At the SevenNet-l3i5 (machine-learned potential) level, In<sub>4</sub>Ga<sub>3</sub>As<sub>7</sub> (R3m) (R3m ordered phase, 14% dissimilar pairs) shows an energy relative to the R3m order with 29% unlike pairs of 0.681 meV/atom. According to r2SCAN meta-GGA, Zn7S4Se3 (R3m) (R3m order with 43% unlike pairs) has an energy relative to the R3m order with 29% unlike pairs of 0.130 meV/atom.